DFT results

At the r²SCAN level, the F-doped (10-13)[1-210] symmetric tilt GB in hcp Ru (A = 0.67 nm² per solute) (remark: not checked against measurements; the host has moments that may be an artifact) shows a surface binding energy of the solute relative to a substitutional site in bulk Ru, negative for binding, at the most stable site on either fracture surface of -5.50 eV.
At the LAK on r2SCAN geometries level, a Zn atom (bonded to 4 O; 3.70 Å from the defect) at an O vacancy holding two H (charge 0; as two H on metals; the missing O was bonded to 4 Zn; nearest metals Zn at 1.7 Å, Zn at 2.0 Å, Zn at 2.1 Å, Zn at 2.6 Å and In at 3.1 Å) in amorphous In-Zn mixed oxide with a molar In-to-Zn ratio of 1:5 (remark: such values missed their lab check; a learned potential made the glass) shows a ⁶⁷Zn NQCC (C_Q) of 16.4 MHz.
At the r2SCAN+rVV10 with HSE06 band edges level, the Pd interstitial (Pd_i) in arsenic triselenide (#12) (remark: a lower state may be missing; less sure for a partly filled d or f shell; a charge may not be stable; this method missed its lab check) shows a charge-state transition level (2+/0) referenced to the VBM of 0.26 eV and a charge-state transition level (2+/0) under the CBM of 0.80 eV.
At the rev-vdW-DF2 level, one Pd adatom on a diamond(111) surface whose top C atoms each carry one H (remark: the same calculation in r2SCAN+rVV10 missed its lab check on barriers) shows a lowest hopping diffusion barrier of 0.044 eV.
At the r2SCAN on HSE06 geometries level, a La substitutional on Hf (LaHf) in o-hafnium oxide (#29) (charge 0, spin 1/2, about C1 symmetry, nucleus: La with 8 O at 2.29 to 2.97 Å, part of the defect, 2.32 Å from the atom with the most spin) (remark: a lower, rearranged state exists; the electron may be partly the host's own) shows a N↑ − N↓ in the atom's Voronoi cell of 0.033 electrons.
At the HSE06 on r2SCAN geometries level, a Ga atom (bonded to 6 O at 1.87 to 2.15 Å) in amorphous In-Ga oxide (In:Ga = 2:1) (defect-free, quenched sample 4) (remark: such values missed their lab check; a learned potential made the glass) shows a ⁷¹Ga quadrupolar coupling constant C_Q of -13.4 MHz.
At the ωB97X-D3(BJ) level, the transition state of the gas-phase protolysis Ru(C2H5)Cp(CO)2 + PH3 → Ru(PH2)Cp(CO)2 + C2H6 (singlet path) shows an imaginary frequency magnitude of 912 cm^-1, a length of the additional Ru-H bond between the two reactants of 1.64 Å, a Mayer bond index of the additional Ru–H bond joining the two reactants of 0.36 and a sum of Hirshfeld charges on the atoms of the first reactant of 0.05 e.
At the HSE06 level, interstitial Ru in 4H-SiC (P63mc) (4H polytype, charge -1, spin 1/2, about C1 symmetry, nucleus: Si with 4 C at 1.86 to 2.01 Å and 1 Ru at 2.28 Å, 2.28 Å from the atom with the most spin) shows a N↑ − N↓ in the atom's Voronoi cell of 0.007 electrons, a N_s↑ − N_s↓ in the atom's PAW sphere of -0.002 electrons, a site-projected net spin of p character (PAW sphere) of -0.004 electrons and a N_d↑ − N_d↓ in the atom's PAW sphere of 0.006 electrons.
At the r²SCAN level, tin dioxide (#136) (rutile-type, [110] uniaxial tension, all other stress components relaxed) shows a volume change at 1% tensile strain of 0.7 %, a volume change at 2.5% tensile strain of 1.9 %, a volume change at 5% tensile strain of 3.9 % and a volume change at 7.5% tensile strain of 6.0 %.
According to ωB97M-V/SMD//B3LYP-D4, the aqueous cleavage of the Si-H bond of Si(CH3)3-H (a cluster model of hydrogen-rich SiC or SiCO) by water (direct reaction in pure water with 3 more waters included explicitly, no intermediate adduct) (remark: this method missed its lab check) has a gas-phase ΔE_el part of the activation Gibbs energy at 25 °C of 371.1 kJ/mol, a continuum solvation contribution to the Gibbs energy of activation at 25 °C of -217.3 kJ/mol, a ZPE contribution to ΔG‡ at 25 °C of -24.0 kJ/mol, a thermal enthalpy correction to ΔG‡ (excluding ZPE) at 25 °C of 4.8 kJ/mol and an entropic barrier −TΔS‡ at 25 °C of 29.5 kJ/mol.
At the HSE06 level, an O vacancy with added F near the interface of amorphous HfO2 on amorphous Al2O3 (5.0 Å into the amorphous Al2O3 from interface 1) (remark: one site in one model) shows a total spin moment in charge state +1 of 0.00 μB, a nearest-neighbour distance of the F atom (F–Al), q = +1 of 1.815 Å and an IAO charge of the F atom, charge state +1 of -0.47 e.
According to PBEsol ΔSCF on r2SCAN+rVV10 geometries, a C atom (bonded to 2 H, C and Al, and to Si of the surface) of intact adsorbed AlEt3 on pristine β-Si3N4(0001) (at a coverage of 0.67/nm²) (remark: not checked against measurements; the surface is metastable, as it has a lower form; at best metastable, as a reacted form is lower) has a C 1s core-level shift vs. C bonded to 2 H, C and Al in gas-phase Al(C2H5)3 of 1.07 eV.
According to r2SCAN ΔSCF on r2SCAN+rVV10 geometries, a Cl atom (bonded to W, and to Mo of the surface; one of 2 alike) of intact adsorbed WCl5 on bare Mo(110) (coverage 0.89 per nm²) (remark: its lab check passed, but had no case like this; at best metastable, as a reacted form is lower) has a Cl 2p3/2 BE (vs. E_F, one-point calibration to experiment) of 198.74 eV.
According to RPBE ΔSCF on r2SCAN+rVV10 geometries, an O atom (bonded to 3 Al of the surface; one of 2 alike) of the adsorbed product of the step O2 → O* + O* (O2 dissociates at its O-O bond) on clean Al(111) (at a coverage of 0.91/nm²) (remark: not checked against measurements; the product may have lower forms) has a XPS chemical shift of O 1s vs. O bonded to 2 H in H2O(g) (adsorbate-free surface work function added) of -5.02 eV.
According to HSE06 ΔSCF on r2SCAN+rVV10 geometries, a C atom (bonded to 3 H and N; C-N 1.46 Å) of intact adsorbed Hf(NMe2)4 on pristine (-111) facet of m-ZrO2 (at a coverage of 0.75/nm²) (remark: not checked against measurements) has a carbon 1s core-electron binding-energy shift relative to C bonded to 3 H and N in gaseous Hf(NMe2)4, averaged over 8 such atoms of -0.22 eV.
According to rev-vdW-DF2 on r2SCAN+rVV10 geometries, the reaction Si-O + H2 → Si-H + H-O of one molecule with one Si-O bond in bond-switch-generated a-SiO2 of normal density (for one representative 1.6 Å Si–O bond, attacked Si coordinated by 4 O, leaving O by 2 Si, Si–O–Si angle 147°) (remark: the same calculation in r2SCAN+rVV10 missed its lab check on reaction energies; the glass is a bond-switching model) has a reaction energy ΔE referenced to the isolated molecule and the bare glass, negative if favorable of 1.48 eV.
At the HSE06 level, the As interstitial (As_i) in rhombohedral bismuth selenide (using elemental reference phases for the atomic chemical potentials) (remark: a lower state may be missing; not checked against measurements) shows a formation energy for E_F in the middle of the band gap of 1.14 eV, a lowest-formation-energy charge state at midgap of 3 e, a defect formation energy at the valence band maximum (q = +3) of -0.12 eV and a defect formation energy at the valence band maximum (q = -1) of 3.00 eV.
According to r²SCAN, a C–Te defect pair (CSi–TeSi) in diamond cubic silicon (#227) (μ_tot(q = +1) = 1 μB, μ_tot(q = 0) = 0 μB) (remark: such energies were too low in their lab check) has an E_em for electron capture at q = +1 (vertical, if radiative) of 0.40 eV, a vertical photoionisation energy for electron release from charge state 0 of 0.58 eV, a photon energy of vertical emission on hole capture at charge 0, if radiative of 0.19 eV and an E_abs for hole photoemission to the valence band from q = +1 (vertical) of 0.38 eV.
At the r2SCAN+rVV10 level, a single Mg adatom on the Pt(100) surface (remark: this method missed its lab check on barriers) shows a lowest hopping diffusion barrier of 0.800 eV and an E_a (exchange mechanism, adatom with surface atom) of 1.018 eV.
According to PBE0-D3(BJ) on r2SCAN+rVV10 geometries, the reaction Nb-O + HBr → Nb-Br + H-O of one molecule with one Nb-O bond in amorphous-phase Nb2O5 (single site chosen for a low-energy product: bond length 2.15 Å, Nb under attack bound to 6 O, departing O bound to 3 Nb with angles of 100° and 103° to that bond) (remark: a learned potential made the glass; the molecule splits at another bond first; the attacked bond doesn't fully break) has a calculated Γ–Γ gap of the periodic cell in the product configuration of 4.08 eV.
According to optB86b-vdW on r2SCAN geometries, substitutional Cd (CdHf) in hafnium (#194) (remark: not checked against measurements) has a dissolution energy of Cd, referenced to bulk Cd of 0.09 eV.
According to r²SCAN, CuAl2 (I4/mcm) (C16 structure, in tension along [001], other stresses relaxed) has a true tensile stress at 7.5% strain of 6.87 GPa.
According to HSE06, a Ge–Mn defect pair (GeGa–MnGa) in hexagonal gallium nitride (charge 0, spin 5/2, about C1 symmetry, nucleus: Ga with 4 N at 1.90 to 1.96 Å, 3.18 Å from the atom with the most spin) (remark: the isotropic part lacks core polarization) has a ⁶⁹Ga isotropic hyperfine coupling of 8.94 MHz and a ⁶⁹Ga anisotropic hyperfine parameter b (A∥ = a + 2b) of 0.59 MHz.
According to r2SCAN+rVV10, a slab model of the monoclinic Hf0.5Zr0.5O2 (001) surface (P21/c, free-standing, 6 cation layers) (Hf and Zr alternating by plane, 2×1 in-plane cell, bare surfaces, substitutional Sm on Hf (2) and O vacancies (1) per 53 Å² cell, dopants in the middle of the film) (remark: not checked against measurements; the k-mesh can miss a band edge; 4f levels left out) has an I_P at the higher-vacuum-level face (pre-doping) of 7.25 eV, an IE at the face with the lower vacuum level in the undoped film of 7.36 eV, an EA of the face with the higher vacuum level before doping of 3.96 eV, an electron affinity at the face with the lower pre-doping vacuum level of 4.07 eV and a calculated band gap E_g (counting any surface states) of 3.29 eV.